{"compound": "vanadyl molybdate", "space_group": "Cm", "system": "at a temperature of 300 K", "method": "r2SCAN+U", "lattice thermal conductivity κL [W m⁻¹ K⁻¹]": 7.5, "isotopically pure κph [W m⁻¹ K⁻¹]": 7.5, "lattice thermal conductivity at a grain size of 100 nm [W m⁻¹ K⁻¹]": 5.1, "lattice thermal diffusivity αL [mm²/s]": 3.0, "volumetric specific heat at constant volume [MJ/(m³ K)]": 2.49, "heat-capacity-weighted mean anharmonic linewidth relative to frequency (%)": 2.6}
{"compound": "SmLiP₄O₁₂", "space_group": "C2/c", "system": "at a temperature of 300 K", "method": "DFT (r2SCAN)", "lattice thermal conductivity (κl) along [100] [W m⁻¹ K⁻¹]": 3.3, "lattice thermal conductivity κl in the b direction [W m⁻¹ K⁻¹]": 3.0, "c-axis phonon thermal conductivity kph [W m⁻¹ K⁻¹]": 3.0}
{"compound": "Ba6Lu2W3O18", "space_group": "R-3m", "system": "at 600 K", "method": "DFT (r2SCAN)", "lattice thermal conductivity (κl) along [100] [W m⁻¹ K⁻¹]": 1.7, "lattice thermal conductivity κl in the b direction [W m⁻¹ K⁻¹]": 1.7, "c-axis phonon thermal conductivity kph [W m⁻¹ K⁻¹]": 1.2}
{"compound": "zinc-blende manganese(II) telluride", "system": "at a temperature of 300 K", "method": "r2SCAN+rVV10", "lattice thermal conductivity κL [W m⁻¹ K⁻¹]": 9.2, "isotopically pure κph [W m⁻¹ K⁻¹]": 9.5, "lattice thermal conductivity at a grain size of 100 nm [W m⁻¹ K⁻¹]": 3.4, "lattice thermal diffusivity αL [mm²/s]": 7.1, "volumetric specific heat at constant volume [MJ/(m³ K)]": 1.29, "heat-capacity-weighted mean anharmonic linewidth relative to frequency (%)": 1.4, "experimental value": "MnTe (P63/mmc): thermal conductivity 1.3 W/(m K) (298 K, stoichiometric)"}
{"compound": "sodium yttrium oxide", "space_group": "C2/c", "system": "at a temperature of 600 K", "method": "DFT (r2SCAN)", "lattice thermal conductivity (κl) along [100] [W m⁻¹ K⁻¹]": 2.7, "lattice thermal conductivity κl in the b direction [W m⁻¹ K⁻¹]": 2.7, "c-axis phonon thermal conductivity kph [W m⁻¹ K⁻¹]": 3.1}
{"compound": "HoNaGeO₄", "space_group": "Pnma", "system": "at a temperature of 300 K", "method": "DFT (r2SCAN)", "lattice thermal conductivity (κl) along [100] [W m⁻¹ K⁻¹]": 3.8, "lattice thermal conductivity κl in the b direction [W m⁻¹ K⁻¹]": 5.9, "c-axis phonon thermal conductivity kph [W m⁻¹ K⁻¹]": 4.4}
{"compound": "Ta₃B₂", "space_group": "P4/mbm", "system": "at a temperature of 600 K", "method": "DFT (r2SCAN)", "remark": "metallic, and in good metals electrons carry most of the heat; by r2SCAN, their part is 79 W/(m K) at 300 K; the lattice part leaves out scattering by electrons, so may be too high", "lattice thermal conductivity κL [W m⁻¹ K⁻¹]": 66, "isotopically pure κph [W m⁻¹ K⁻¹]": 66, "lattice thermal conductivity at a grain size of 100 nm [W m⁻¹ K⁻¹]": 29, "lattice thermal diffusivity αL [mm²/s]": 21, "volumetric specific heat at constant volume [MJ/(m³ K)]": 3.10, "heat-capacity-weighted mean anharmonic linewidth relative to frequency (%)": 0.43}
{"compound": "Ga₂PbO₄", "space_group": "Ama2", "system": "at a temperature of 300 K", "method": "DFT (r2SCAN)", "lattice thermal conductivity κL [W m⁻¹ K⁻¹]": 1.2, "isotopically pure κph [W m⁻¹ K⁻¹]": 1.2, "lattice thermal conductivity at a grain size of 100 nm [W m⁻¹ K⁻¹]": 1.1, "lattice thermal diffusivity αL [mm²/s]": 0.58, "volumetric specific heat at constant volume [MJ/(m³ K)]": 2.13, "heat-capacity-weighted mean anharmonic linewidth relative to frequency (%)": 4.9}
{"compound": "strontium molybdate", "space_group": "Cmcm", "system": "at a temperature of 300 K", "method": "DFT (r2SCAN)", "lattice thermal conductivity κL [W m⁻¹ K⁻¹]": 3.6, "isotopically pure κph [W m⁻¹ K⁻¹]": 3.6, "lattice thermal conductivity at a grain size of 100 nm [W m⁻¹ K⁻¹]": 2.9, "lattice thermal diffusivity αL [mm²/s]": 1.9, "volumetric specific heat at constant volume [MJ/(m³ K)]": 1.92, "heat-capacity-weighted mean anharmonic linewidth relative to frequency (%)": 3.7, "experimental value": "SrMoO4 (scheelite, I41/a): thermal conductivity 0.04 W/(cm K) (single crystal, along a)"}
{"compound": "TiAcAsO₂", "space_group": "Cmcm", "system": "at a temperature of 600 K", "method": "DFT (r2SCAN)", "remark": "metallic, and in good metals electrons carry most of the heat; the lattice part leaves out scattering by electrons, so may be too high", "lattice thermal conductivity (κl) along [100] [W m⁻¹ K⁻¹]": 1.8, "lattice thermal conductivity κl in the b direction [W m⁻¹ K⁻¹]": 1.6, "c-axis phonon thermal conductivity kph [W m⁻¹ K⁻¹]": 1.8}
{"compound": "PaLa₂Cs₂Se₆", "space_group": "C2/m", "system": "at a temperature of 300 K", "method": "r2SCAN+rVV10", "lattice thermal conductivity (κl) along [100] [W m⁻¹ K⁻¹]": 1.7, "lattice thermal conductivity κl in the b direction [W m⁻¹ K⁻¹]": 1.5, "c-axis phonon thermal conductivity kph [W m⁻¹ K⁻¹]": 0.97}
{"compound": "Mg5CoO6", "space_group": "C2/m", "system": "at 600 K", "method": "r2SCAN+U", "lattice thermal conductivity (κl) along [100] [W m⁻¹ K⁻¹]": 12, "lattice thermal conductivity κl in the b direction [W m⁻¹ K⁻¹]": 11, "c-axis phonon thermal conductivity kph [W m⁻¹ K⁻¹]": 12}
{"compound": "PtSrTeO₆", "space_group": "P312", "system": "at a temperature of 600 K", "method": "DFT (r2SCAN)", "lattice thermal conductivity (κl) along [100] [W m⁻¹ K⁻¹]": 6.0, "lattice thermal conductivity κl in the b direction [W m⁻¹ K⁻¹]": 6.0, "c-axis phonon thermal conductivity kph [W m⁻¹ K⁻¹]": 2.2}
{"compound": "Ac4O2S3F2", "space_group": "P-3m1", "system": "at 600 K", "method": "DFT (r2SCAN)", "lattice thermal conductivity (κl) along [100] [W m⁻¹ K⁻¹]": 2.5, "lattice thermal conductivity κl in the b direction [W m⁻¹ K⁻¹]": 2.5, "c-axis phonon thermal conductivity kph [W m⁻¹ K⁻¹]": 1.4}
{"compound": "NaZnHP2O7", "space_group": "P-1", "system": "at 300 K", "method": "DFT (r2SCAN)", "lattice thermal conductivity κL [W m⁻¹ K⁻¹]": 1.8, "isotopically pure κph [W m⁻¹ K⁻¹]": 1.8, "lattice thermal conductivity at a grain size of 100 nm [W m⁻¹ K⁻¹]": 1.5, "lattice thermal diffusivity αL [mm²/s]": 0.73, "volumetric specific heat at constant volume [MJ/(m³ K)]": 2.41, "heat-capacity-weighted mean anharmonic linewidth relative to frequency (%)": 4.3}
{"compound": "NiGa2O4", "space_group": "P4122", "system": "at 600 K", "method": "r2SCAN+U", "lattice thermal conductivity (κl) along [100] [W m⁻¹ K⁻¹]": 15, "lattice thermal conductivity κl in the b direction [W m⁻¹ K⁻¹]": 15, "c-axis phonon thermal conductivity kph [W m⁻¹ K⁻¹]": 16}
{"compound": "Ga₂MgSe₂S₂", "space_group": "R3̄m", "system": "at a temperature of 600 K", "method": "r2SCAN+rVV10", "lattice thermal conductivity κL [W m⁻¹ K⁻¹]": 6.1, "isotopically pure κph [W m⁻¹ K⁻¹]": 6.2, "lattice thermal conductivity at a grain size of 100 nm [W m⁻¹ K⁻¹]": 4.2, "lattice thermal diffusivity αL [mm²/s]": 3.4, "volumetric specific heat at constant volume [MJ/(m³ K)]": 1.80, "heat-capacity-weighted mean anharmonic linewidth relative to frequency (%)": 2.9}
{"compound": "Mg₂MoO₇Se", "space_group": "P2₁", "system": "at a temperature of 300 K", "method": "DFT (r2SCAN)", "lattice thermal conductivity κL [W m⁻¹ K⁻¹]": 2.1, "isotopically pure κph [W m⁻¹ K⁻¹]": 2.1, "lattice thermal conductivity at a grain size of 100 nm [W m⁻¹ K⁻¹]": 1.6, "lattice thermal diffusivity αL [mm²/s]": 0.94, "volumetric specific heat at constant volume [MJ/(m³ K)]": 2.20, "heat-capacity-weighted mean anharmonic linewidth relative to frequency (%)": 3.2}
{"compound": "VZnMg₆O₈", "space_group": "P4/mmm", "system": "at a temperature of 300 K", "method": "r2SCAN+U", "lattice thermal conductivity κL [W m⁻¹ K⁻¹]": 23, "isotopically pure κph [W m⁻¹ K⁻¹]": 24, "lattice thermal conductivity at a grain size of 100 nm [W m⁻¹ K⁻¹]": 10, "lattice thermal diffusivity αL [mm²/s]": 6.9, "volumetric specific heat at constant volume [MJ/(m³ K)]": 3.32, "heat-capacity-weighted mean anharmonic linewidth relative to frequency (%)": 1.2}
{"compound": "BeMgSe₂", "space_group": "I4̄2d", "system": "at a temperature of 300 K", "method": "DFT (r2SCAN)", "lattice thermal conductivity κL [W m⁻¹ K⁻¹]": 19, "isotopically pure κph [W m⁻¹ K⁻¹]": 21, "lattice thermal conductivity at a grain size of 100 nm [W m⁻¹ K⁻¹]": 8.8, "lattice thermal diffusivity αL [mm²/s]": 11, "volumetric specific heat at constant volume [MJ/(m³ K)]": 1.68, "heat-capacity-weighted mean anharmonic linewidth relative to frequency (%)": 0.62}
{"compound": "CrON", "space_group": "C2/m", "system": "at a temperature of 600 K", "method": "DFT (r2SCAN)", "lattice thermal conductivity (κl) along [100] [W m⁻¹ K⁻¹]": 15, "lattice thermal conductivity κl in the b direction [W m⁻¹ K⁻¹]": 14, "c-axis phonon thermal conductivity kph [W m⁻¹ K⁻¹]": 18}
{"compound": "InCuLa₂S₅", "space_group": "Pnma", "system": "at a temperature of 300 K", "method": "DFT (r2SCAN)", "lattice thermal conductivity (κl) along [100] [W m⁻¹ K⁻¹]": 1.1, "lattice thermal conductivity κl in the b direction [W m⁻¹ K⁻¹]": 1.8, "c-axis phonon thermal conductivity kph [W m⁻¹ K⁻¹]": 0.98}
{"compound": "WCu₂Te₄", "space_group": "P4̄2m", "system": "at a temperature of 600 K", "method": "r2SCAN+rVV10", "lattice thermal conductivity κL [W m⁻¹ K⁻¹]": 1.5, "isotopically pure κph [W m⁻¹ K⁻¹]": 1.5, "lattice thermal conductivity at a grain size of 100 nm [W m⁻¹ K⁻¹]": 1.1, "lattice thermal diffusivity αL [mm²/s]": 1.0, "volumetric specific heat at constant volume [MJ/(m³ K)]": 1.45, "heat-capacity-weighted mean anharmonic linewidth relative to frequency (%)": 2.8}
{"compound": "ScCuS₂", "space_group": "P3m1", "system": "at a temperature of 600 K", "method": "DFT (r2SCAN)", "lattice thermal conductivity κL [W m⁻¹ K⁻¹]": 2.1, "isotopically pure κph [W m⁻¹ K⁻¹]": 2.1, "lattice thermal conductivity at a grain size of 100 nm [W m⁻¹ K⁻¹]": 1.5, "lattice thermal diffusivity αL [mm²/s]": 0.93, "volumetric specific heat at constant volume [MJ/(m³ K)]": 2.23, "heat-capacity-weighted mean anharmonic linewidth relative to frequency (%)": 7.6}